Simulation summary

| crystal | symmetry | functional | net spin moment [μB per atom] |
|---|---|---|---|
| Y$_3$CTe | Pm$\bar{3}$m, No. 221 | r²SCAN+rVV10 | 0.00 |
| paracostibite cobalt antimony sulfide | - | r²SCAN | 0.00 |
| W$_7$Tc$_5$Zn$_2$Si$_{22}$ | Cmmm, No. 65 | GGA-PBEsol | 0.00 |
| Ba$_2$CdIn | Fm$\bar{3}$m, No. 225 | r²SCAN | 0.00 |
| zinc-blende copper iodide | - | r²SCAN | 0.00 |
| IrAg$_{27}$Al$_4$ | Pm$\bar{3}$m, No. 221 | r²SCAN | 0.00 |
| BaHfSbP | P4/nmm, No. 129 | r²SCAN+rVV10 | 0.00 |
| Rb$_2$SiSb$_2$ | Ibam, No. 72 | r²SCAN+rVV10 | 0.00 |
| CoIr$_2$Zn | Fm$\bar{3}$m, No. 225 | r²SCAN | 0.95 |
| AgMgZnAlO4 | Pc | r²SCAN | 0.00 |
| Co$_2$Rh$_2$Ga$_3$Al | Pn$\bar{3}$m, No. 224 | r²SCAN | 0.00 |
| Ta$_4$WSi$_3$ | I4/mcm, No. 140 | r²SCAN | 0.00 |